[DFT-HSE06] monoclinic CrClBr₂ (C2/m): largest spin moment on one atom = 2.824 μB
[DFT-HSE06] rhombohedral CrInO₃(0001) surface (R-3), 9.4 Å film: largest spin moment on one atom = 2.616 μB